DFT results

Crystal; Symmetry; Functional; Result
KIn2GaBr4; P2/m; r²SCAN+rVV10; "number of 3p electrons per potassium atom in filled states 6.0; centre of gravity of the occupied K 3p states with respect to the top of the valence band -13.43 eV; number of 5s electrons per indium atom in filled states 1.9; centre of gravity of the occupied In 5s states with respect to the top of the valence band -2.92 eV; number of 5p electrons per indium atom in filled states 0.8; number of 4s electrons per gallium atom in filled states 1.9"
Pd8Cu2Te; C2/m; r²SCAN; "average volume of palladium atoms by Bader partitioning 15.5 Å3; average volume of copper atoms by Bader partitioning 11.4 Å3; average volume of tellurium atoms by Bader partitioning 17.8 Å3"
Ta2Nb4C3As3; C2/c; r²SCAN; "electric field gradient (EFG) Vzz at tantalum nuclei 4.10 ×10²¹ V/m²; asymmetry parameter η of the Ta EFG tensor 0.25; unsigned quadrupole coupling constant (QCC) of Ta 314 MHz; highest NQR transition frequency for Ta 66.9 MHz"
Ba2HoInSe5; Cmc2_1; r²SCAN+rVV10; incompressibility 41 GPa
TlEuMo2O8; P4/nnc; r²SCAN; "electric field gradient (EFG) Vzz at oxygen nuclei -2.46 ×10²¹ V/m²; asymmetry parameter η of the O EFG tensor 0.82; unsigned quadrupole coupling constant (QCC) of O 1.52 MHz; highest NQR transition frequency for O 0.415 MHz"
K5UBr8; I-4; r²SCAN+U; "300 K effective density of valence-band states NV 5.9e+20 cm^-3; valence-band separation Ev1 − Ev2 within the VBM spin channel 0.08 eV; ΔE to VB top of opposite spin 1.68 eV"
BaSrYNbO6; P-1; r²SCAN; volume per atom 15 Å3/atom
RaB2O4; Pbcn; r²SCAN; "average volume of radium atoms by Bader partitioning 28.8 Å3; average volume of boron atoms by Bader partitioning 1.8 Å3; average volume of oxygen atoms by Bader partitioning 18.3 Å3"
ordered Ta0.5Nb0.5Pt7; P4/mmm; r²SCAN; "average volume of tantalum atoms by Bader partitioning 11.3 Å3; average volume of niobium atoms by Bader partitioning 11.2 Å3; average volume of platinum atoms by Bader partitioning 16.1 Å3"
YThPt6; P4/mmm; r²SCAN; "distance between nearest platinum atoms 2.91 angstrom; shortest Y–Pt bond length 2.91 angstrom; shortest Th–Pt bond length 2.94 angstrom"
Fe3Rh12Ga; P4/mmm; r²SCAN; "ρλ figure of merit along the worst transport axis 13.8 ×10⁻¹⁶ Ω m²; spin polarization P of the electric current 4 %"
KZnSnTe3; P2_1/m; r²SCAN+rVV10; ρλ figure of merit along the worst transport axis 781 ×10⁻¹⁶ Ω m²